First-principles data

compound & space group & system & theory & remark & result \\
\hline
Rb$_2$NaRhI$_5$Br & Cm & - & PBEsol & doubtful & hole effective mass (harmonic mean over directions) 1.099 m_0 \\
Sr$_2$CuPdCl$_8$ & Fmmm & - & PBEsol & not the ground state; doubtful: two programs disagree under PBEsol & net magnetization 0.08 μB per atom \\
In4AlGaP2As4 & Cm & +1.5% biaxial strain in the (001) plane & HSE06 & - & d$_{max}$ from As to its first coordination shell 2.677 Å; (001) out-of-plane strain -0.790 % \\
BaSr$_2$CaSe$_2$S$_2$ & P2/m & - & HSE06 & doubtful: it includes the strain energy of another functional's geometry & mixing energy relative to BaSr$_2$CaSe$_4$ and BaSr$_2$CaS$_4$ in the P2/m structure 23.69 meV atom⁻¹ \\